First-principles data

InCrO3 (space group R3c), +2% biaxial strain in the (11-20) plane, other dimensions held; DFT (PBE); magnetic moment 0.60 μB/atom
ScCu2GaO4 (space group P-3m1, #164), pressure: 6 GPa; GW (G0W0 from PBE); calculated bandgap 2.41 eV
Li2SrSnS4 (space group I-42m), +2.4% uniaxial strain along [100], other dimensions held; HSE06@PBE; calculated lowest direct bandgap 3.565 eV [lab value: unstrained Li2SrSnS4 (tetragonal, I-42m): band gap 3.1 eV]
In2PSb (space group P3m1, #156), -0.5% isotropic strain within the (0001) plane; SCAN; density of states within about 0.2 eV of the Fermi energy 0.031 states/eV per atom